{"compound": "cerium diphosphide (CeP2)", "space_group": "No. 9", "method": "r2SCAN", "E_hull [meV per atom]": 0.0, "cohesive energy per atom [eV per atom]": 4.79, "ρ_calc [g/cm³]": 5.03}
{"compound": "Mn2 Sc2 Zn15", "space_group": "No. 166", "method": "r2SCAN", "average Bader charge of Sc [e]": 1.53, "average Bader charge of Mn [e]": 0.31, "average Bader charge of Zn [e]": -0.25}
{"compound": "Si1 Te1 V1", "space_group": "No. 129", "method": "r²SCAN+rVV10", "closest Si–Si contact distance [Å]": 2.43, "shortest V–Si bond length [Å]": 2.54, "shortest V–Te bond length [Å]": 2.79}
{"compound": "Sr2Ni4SnGe3", "space_group": "P-4m2", "method": "r2SCAN", "worst-axis ρ_0λ [×10⁻¹⁶ Ω m²]": 32.6}
{"compound": "TaVMn2", "space_group": "Pmma", "method": "r2SCAN", "CIELAB lightness L*": 78, "redness (a*)": 1, "CIELAB yellow-blue coordinate b*": -1, "chroma C*": 1}
{"compound": "Ca1 Sc2 Y1", "space_group": "No. 99", "method": "r2SCAN", "atomic volume [A^3/atom]": 31.2}
{"compound": "Cu1 La1 Zn3", "space_group": "No. 194", "method": "r2SCAN", "worst-axis ρ_0λ [×10⁻¹⁶ Ω m²]": 19.6}
{"compound": "Ca3 In1 N3", "space_group": "No. 63", "method": "r2SCAN", "shear modulus G [GPa]": 46.7, "Young's modulus [GPa]": 117, "Poisson's ratio ν": 0.25, "ρ_calc [g/cm³]": 3.85, "bulk modulus B [GPa]": 77.6, "elastic anisotropy (universal index)": 0.07}